DFT results

1. gaseous 1,4-C6H4F2⁺, doublet, cation of: 1,4-difluorobenzene: ωB97X-D3(BJ) Hirshfeld partial charge on each fluorine atom 0.04 e, Hirshfeld charge on each C atom that bears no H 0.19 e, sum of Hirshfeld atomic charges within each CH group 0.13 e, Hirshfeld N<sub>α</sub> − N<sub>β</sub> for each F atom 0.10, Hirshfeld spin population on each C atom that bears no H 0.27, sum of Hirshfeld atomic spin populations within each CH group 0.07
2. gaseous 1,2,4,5-C6H2F4⁻, doublet, anion of: 1,2,4,5-tetrafluorobenzene: ωB97X-D3(BJ) (remark: the ion is at best metastable) Hirshfeld partial charge on each fluorine atom -0.12 e, Hirshfeld charge on each C atom that bears no H -0.04 e, sum of Hirshfeld atomic charges within each CH group -0.19 e, Hirshfeld N<sub>α</sub> − N<sub>β</sub> for each F atom 0.01, Hirshfeld spin population on each C atom that bears no H 0.08, sum of Hirshfeld atomic spin populations within each CH group 0.31